{"compound": "CsAuSnSe3", "space_group": "C2/m", "method": "r2SCAN+rVV10 shifted to the HSE06 gap", "n(0)": 2.43, "electronic dielectric constant": 5.90, "n at 589 nm": 2.72, "Δn (long-wavelength limit)": 0.238, "birefringence Δn at 589 nm": 0.505, "absorption threshold for vertical transitions at α = 1 μm⁻¹ [eV]": 1.93}
{"compound": "C12H20CoN6O8S2", "space_group": "C2/m", "method": "r2SCAN+rVV10 shifted to the HSE06 gap", "n(0)": 1.76, "electronic dielectric constant": 3.11, "n at 589 nm": 1.82, "Δn (long-wavelength limit)": 0.563, "birefringence Δn at 589 nm": 0.652, "absorption threshold for vertical transitions at α = 1 μm⁻¹ [eV]": 3.62}
{"compound": "Li2InGaTe4", "space_group": "I-4", "method": "r2SCAN+rVV10 shifted to the HSE06 gap", "n(0)": 2.58, "electronic dielectric constant": 6.67, "n at 589 nm": 2.88, "Δn (long-wavelength limit)": 0.018, "birefringence Δn at 589 nm": 0.050, "absorption threshold for vertical transitions at α = 1 μm⁻¹ [eV]": 2.57}
{"compound": "Y2CoPdO6", "space_group": "P2_1/c", "method": "r2SCAN+U shifted to the HSE06 gap", "n(0)": 2.59, "electronic dielectric constant": 6.69, "n at 589 nm": 2.97, "Δn (long-wavelength limit)": 0.078, "birefringence Δn at 589 nm": 0.145, "absorption threshold for vertical transitions at α = 1 μm⁻¹ [eV]": 2.60}
{"compound": "vanadium dioxyfluoride", "space_group": "Cc", "method": "r2SCAN shifted to the HSE06 gap", "n(0)": 2.16, "electronic dielectric constant": 4.68, "n at 589 nm": 2.27, "Δn (long-wavelength limit)": 0.233, "birefringence Δn at 589 nm": 0.255, "Abbe number Vd": 15}
{"compound": "Ba2SnSb2", "space_group": "Cmc2_1", "method": "r2SCAN+rVV10 shifted to the HSE06 gap", "n(0)": 3.66, "electronic dielectric constant": 13.4, "n at 589 nm": 4.00, "Δn (long-wavelength limit)": 0.368, "birefringence Δn at 589 nm": 0.276, "absorption threshold for vertical transitions at α = 1 μm⁻¹ [eV]": 0.86}
{"compound": "RaCoO3", "space_group": "P63/mmc", "method": "r2SCAN+U shifted to the HSE06 gap", "n(0)": 2.30, "electronic dielectric constant": 5.27, "n at 589 nm": 2.43, "Δn (long-wavelength limit)": 0.275, "birefringence Δn at 589 nm": 0.348, "Abbe number Vd": 11}
{"compound": "GaPOSe3", "space_group": "P1", "method": "r2SCAN shifted to the HSE06 gap", "n(0)": 2.33, "electronic dielectric constant": 5.42, "n at 589 nm": 2.47, "Δn (long-wavelength limit)": 0.288, "birefringence Δn at 589 nm": 0.346, "Abbe number Vd": 12}